DFT results

According to ωB97M-V/C-PCM//B3LYP-D4, the Si-Si bond-breaking attack of HF2⁻(aq) on the Si(SiH3)(OH)F-SiH3 cluster model of silicon (extra explicit waters: 3, etchant: 1 M, mechanism: associative, path: alternative to the lowest found) (remark: this method missed its lab check) has a Δ‡G at 25 °C (greatest increase from the reactants or any preceding local minimum) of 51.7 kJ/mol.
At the PBEsol (partly with r²SCAN force constants) + T-matrix and Boltzmann transport level, Si substituting for Al (SiAl) in α-alumina (-1 charge state, excluding phonon scattering by free carriers, isotropic average) (remark: the same calculation in r2SCAN missed its lab check on dopants that give free carriers; the defect's scattering is probably a little low; rough, as a distortion around the defect is nearly unstable) shows a defect concentration nd that lowers κL by 10% at 300 K of 1.2e+19 cm^-3 and a defect concentration nd that lowers κL by 50% at 300 K of 2.1e+20 cm^-3.